Calculated properties

We ran HSE06 on a defect pair of a N substitutional on O and a Ca substitutional on Hf in monoclinic HfO<sub>2</sub> (charge 0, spin 1/2, on the O site with 3 Hf at a mean 2.08 Å, about C1 symmetry, nucleus: O with 1 N at 1.37 Å, 2 Hf at 2.15 to 2.16 Å and 1 Ca at 2.37 Å, 1.37 Å from the atom with the most spin) and found that its isotropic hyperfine parameter a for ¹⁷O is -18.2 MHz, its anisotropic ¹⁷O hyperfine coupling constant b (A∥ = a + 2b) is -31.9 MHz, its ¹⁷O quadrupole coupling constant is -10.0 MHz, its electric field gradient asymmetry parameter is 0.18, its net spin within the atom's Voronoi cell is 0.177 electrons and its l = 0 projected spin population in the atom's PAW sphere is 0.003 electrons.

We ran PBEsol on HSE06 geometries on a defect pair of a vacant Al site and a N substitutional on O in θ-Al<sub>2</sub>O<sub>3</sub> (C2/m) (charge 0, spin 1, on the Al site with 4 O at a mean 1.77 Å and the O site with 3 Al at a mean 1.83 Å, about Cs symmetry, nucleus: O with 4 Al at 1.79 to 2.02 Å, 3.2 Å from the atom with the most spin) and found that its isotropic hyperfine parameter a for ¹⁷O is -7.04 MHz, its anisotropic ¹⁷O hyperfine coupling constant b (A∥ = a + 2b) is -1.31 MHz, its ¹⁷O quadrupole coupling constant is 0.77 MHz and its net spin within the atom's Voronoi cell is 0.017 electrons.